First-principles data

We ran HSE06 on wurtzite-type GaN with strontium substituted on 4.17% and germanium on 4.17% of the cation sites (fully relaxed, single Ga₄₄Sr₂Ge₂N₄₈ SQS) (remark: not checked against measurements) and found that its a lattice parameter is 3.213 Å and its unit-cell parameter c is 5.218 Å.
We ran LAK ΔSCF on r2SCAN geometries on an O atom (neighbours Ga at 1.83 Å (which has 4 O), Ga at 1.86 Å (4 O), In at 2.15 Å (6 O)) in amorphous ternary oxide containing indium and gallium in a mole ratio of 1 to 5 (pristine, quenched model 6) (remark: not checked against measurements; a learned potential made the glass) and found that its E_B(O 1s) − ⟨E_B(O 1s, defect-free film)⟩ is 0.23 eV.
When a C atom (in C2H5; bonded to 2 H and C, and to Ag of the surface) of the adsorbed product of the step ZnEt2 → ZnEt* + Et* on bare Ag(111) (coverage 0.87 per nm²) is calculated with PBEsol ΔSCF on r2SCAN+rVV10 geometries (remark: its lab check passed, but had no case like this; the product may have lower forms), the E_B(C 1s) (E_F = 0, calibrated to one experimental line) is 282.88 eV.
We ran r²SCAN on S at the asymmetric 60° grain boundary (-9 3 4)/(-5 -1 20) in C11b MoSi2 (putative ground state, 3.32 solutes/nm²) (remark: not checked against measurements; the solute changed the boundary's structure; counted from an added atom in the bulk, though it's lower there on a host's site; may not be converged with the cell's size; a lower structure may exist) and found that its segregation energy from an interstitial site in bulk MoSi2 (negative if bound) (mean per solute atom) is -6.50 eV.
When the removal of one surface atom as AlF3(g) on structurally rearranged fluorine-bearing amorphous Al₂O₃ with 3.6 oxygen atoms per square nanometer each replaced by 2 F (surface unit cell of 1.11 nm²) is calculated with r2SCAN+rVV10 (remark: not checked against measurements; a rebuilt layer, which a real surface needn't reach; an upper bound; one patch of a glass that a learned potential made), the ΔE_removal at the most favorable site found, with any ligands drawn from the surface is 5.47 eV.
When gaseous AsMe2(NHtBu)⁺ (doublet, cation of: (tert-butylamino)dimethylarsine) is calculated with ωB97X-D3(BJ), the minimum center–ligand bond length r(As–C) is 1.923 Å, the longest centre–ligand distance r_max(As–C) is 1.931 Å, the R_As–N is 1.787 Å, the θ(C–As–C) is 106 deg, the narrowest C–As–N angle is 102 deg and the widest C–As–N angle is 110 deg.
We ran RPBE on threefold-coordinated Si atom bonded to two Si and one O, close to the HfO₂/Si(001) interface (0.4 Å into the Si from interface 1, the upper (001) face of Si against HfO2, total charge 0, reaction: Si-H + HF → Si-F + H2) (remark: one path at one site in one model; not checked against measurements) and found that its ΔE_IS relative to a lone neutral passivated DB and HF gas is 0.59 eV, its E(TS) w.r.t. isolated passivated site (q = 0) + gas-phase HF is 1.17 eV, its product-state energy referenced to the isolated neutral passivated defect and gaseous HF is -0.37 eV and its energy of the separated products relative to the separated reactants is -1.00 eV.
We ran rev-vdW-DF2 on the band of the skeletal bend at N bonded to two C and two Ru (mixed with the rock of CH3 bonded to N; skeletal bend at N bonded to two C, Ru and Ti; the higher in wavenumber of 2 such; 2 modes per cell) at the reacting site after the step Ti(NMe2)4 → Ti(NMe2)3* + NMe2* on clean Ru(0001) (1.0 nm² supercell) (remark: such values missed their lab check in r2SCAN+rVV10; the product may have lower forms) and found that its intensity-weighted centroid of the harmonic frequencies is 510 cm^-1.
When an intermediate of the gas-phase ligand exchange Ru(CH3)Cp(CO)2 + AlCl3 → Ru(CH3)Cl(CO)2 + AlCpCl2 (singlet state, old and new bonds both present) is calculated with PBE0-D3(BJ)//ωB97X-D3(BJ) (remark: not checked against measurements), the ΔH_298 with respect to the isolated reactants is -25.3 kJ mol⁻¹.
We ran optB88-vdW on rev-vdW-DF2 geometries on an ordered monolayer of the thiol C8H18S (R-SH → RS* + H*, R = octyl, H* on a surface anion) on bare tetragonal SrTiO3(001), TiO2-ended (Γ = 3.3 molecules nm⁻², 1/cell) (remark: not checked against measurements) and found that its per-molecule reaction energy ΔE_r (from the uncoated surface and gaseous reactant, ΔE_r < 0 favorable) is -1.93 eV.
We ran binary-encounter-Bethe (BEB) theory on G0W0 levels//ωB97X-D3(BJ) on gaseous BF3(NCMe) (name: (acetonitrile)trifluoroboron) (remark: this method missed its lab check) and found that its total electron ionization (EI) cross-section maximum is 10.8 Å².
When perovskite-type BaTiO₃ in which cerium replaces 1 of the titanium atoms in 8 formula units (single-domain R3m phase at 0 K, strain fixed at the stress-free geometry, pseudocubic a ≤ b ≤ c) is calculated with r2SCAN+rVV10 with PBEsol's Born charges and ε∞ (remark: this method missed its lab check; the cell is polar, so this may be a frozen ferroelectric's response), the c-axis relative permittivity between −1 and +1 MV/cm is 31.3, the P(1 MV/cm) − P(0) along c in the stiffer sense is 2.53 μC cm⁻², the stored energy per unit volume at 1 MV/cm applied along c in the stiffer sense is 1.24 J/cm³, the induced polarization at 1 MV/cm in the softer direction along the c axis is 2.83 μC cm⁻² and the stored energy density at 1 MV/cm along c (softer field polarity) is 1.45 J/cm³.
We ran PBEsol on N diffusion along the coincidence interface of Ir(111) with O-terminated α-quartz SiO2(0001) (matched at 13:4 surface cells, rotated by 13.9°, SiO2 strained by -0.4% and -0.4%) (remark: the same calculation in r2SCAN missed its lab check; an idealized interface; some host atoms leave their sites in the lowest form) and found that its barrier to interstitial diffusion of N along [1̄01] is 1.81 eV and its barrier to interstitial diffusion of N along [12̄1] is 1.81 eV.
We ran TASK on r2SCAN+rVV10 geometries on the Pt(111)/Pca2_1-Hf₀.₅Zr₀.₅O₂(111)/Pt(111) junction in short circuit (6 cation planes thick, ordered alloy, fcc Pt strained to fit the film, abrupt single-domain model, polarization counted from cubic fluorite, with Ta in place of all the outermost cations and 1/2 O added for each outermost cation at its top interface, polarized away from the top interface) (remark: the same calculation in HSE06 missed its lab check; an electrode reconstructed) and found that its E_C − E_F at the interface that the polarisation points away from is 2.11 eV, its n-type Schottky barrier with polarisation pointing towards the interface is 2.79 eV, its E_F − E_V at the interface that the polarisation points away from is 3.18 eV and its Φ_p (P pointing toward the interface) is 2.50 eV.
We ran LC-ωPBE-D3(BJ)/SMD//B3LYP-D4 on HF-induced splitting of VO(OH)₂-OVO(OH)₂ (V₂O₅ model cluster) at its V–O bond with H₃O⁺ as co-reactant under aqueous conditions (reactants plus 3 explicit H2O, preformed etchant complex conc. 1 M, incoming group attaches to the metal first) (remark: this method missed its lab check; no saddle was found, so a constrained structure stands in for it; a structure keeps a stray imaginary mode; includes the metal's uptake of water; the metal may hold too few waters; forms with a further bridge, which can be much lower, were left out) and found that its ΔG‡(TS2) with respect to the separated reactants for V–O bond scission at 25 °C is 31.8 kJ mol⁻¹.
When Ni incorporated on the Ti sublattice in anatase TiO₂ (I4₁/amd) (charge +1, spin 1/2, about Cs symmetry, nucleus: Ti with 6 O at 1.87 to 2.39 Å, 2.39 Å from the atom with the most spin) is calculated with DD-PBE0 on HSE06 geometries (remark: not checked against measurements; a lower, rearranged state exists), the C_Q(⁴⁷Ti) is 32.7 MHz.